At the vdW-DF2 level, a neutral Bi vacancy in In3BiTe4 (space group I4/mmm) (32-atom cell, from the pure elements) (remark: doubtful: it includes the strain energy of another functional's geometry) shows an E<sub>f</sub> of -0.56 eV.
At the HSE level, a neutral Zn monovacancy in tetragonal In<sub>2</sub>ZnZr<sub>3</sub> (space group No. 123) (24-atom host supercell, chemical potentials taken from the elemental phases) (remark: doubtful: it includes the strain energy of another functional's geometry) shows an E<sub>f</sub> of 2.25 eV.
At the r²SCAN level, a neutral Rh-on-Au antisite (site 1 of 2) in Ba8RhAu4 (space group R-3m) (26-atom cell, from the pure elements) shows an E<sub>f</sub> of 1.86 eV.
According to PET-OMat-S (machine-learned potential), a neutral N interstitial defect in orthorhombic In<sub>2</sub>CuPd<sub>5</sub> (space group No. 55) (32-atom host supercell, chemical potentials taken from the elemental phases) has an E<sub>f</sub> of 2.22 eV.
According to HSE, a neutral La monovacancy (site 2 of 2) in orthorhombic La<sub>3</sub>CaSe<sub>4</sub> (space group No. 65) (32-atom host supercell, chemical potentials taken from the elemental phases) (remark: doubtful: it includes the strain energy of another functional's geometry) has an E<sub>f</sub> of 1.97 eV.
At the r²SCAN level, a neutral Al self-interstitial in tetragonal AlZn<sub>4</sub>Cu<sub>3</sub>Y<sub>2</sub> (space group No. 115) (40-atom host supercell, chemical potentials taken from the elemental phases) shows an E<sub>f</sub> of 0.62 eV.
At the r²SCAN level, a neutral Nb-on-Te antisite (site 4 of 8) in trigonal MoW<sub>2</sub>NbTe<sub>8</sub> (space group No. 156) (36-atom host supercell, chemical potentials taken from the elemental phases) (remark: doubtful: it includes the strain energy of another functional's geometry) shows an E<sub>f</sub> of 2.90 eV.
At the r2SCAN+SOC level, a neutral Ag-on-Te antisite (next to 4 Ni) in tetragonal Ni<sub>5</sub>AgTe<sub>8</sub> (space group No. 119) (28-atom host supercell, chemical potentials taken from the elemental phases) (remark: doubtful: it includes the strain energy of another functional's geometry) shows an E<sub>f</sub> of 1.54 eV.